Simulation summary

monoclinic ZrO2 (P21/c), Al on Zr's site next to Cl on O's site, charge -1, spin 1/2, on the O site with 3 Zr at a mean 2.09 Å, about C1 symmetry, nucleus: Zr with 7 O at 2.05 to 2.30 Å, 3.29 Å from the atom with the most spin by HSE06 hybrid DFT (remark: hardly checked against measurements for such a metal; the orbital term is left out, and may be large; the isotropic part lacks core polarization) => ⁹¹Zr anisotropic hyperfine coupling constant b (A∥ = a + 2b) -1.19 MHz